Calculated properties

A surface O atom (bonded to 3 Ti; accepting an H bond from F; 0.1 Å below the adsorbate-free surface's top heavy atom; one of 2 alike) beside reacted hexafluorobutadiene (split into C4HF5 (with H from the slab, with no bond to the surface) and HF (with H from the slab, with no bond to the surface)) on O-terminated TiN(111) (1 ML of O on the sites of the next N layer, with H on one third of the O atoms) (adsorbed at an areal density of 1.08/nm²) was studied in r2SCAN+rVV10 (remark: an idealized termination; other products may be lower), where its O-Ti bond length (min) equals 1.98 angstrom, its maximum O–Ti bond length equals 1.99 angstrom and its H···A hydrogen-bond length (accepted from F) equals 1.67 angstrom.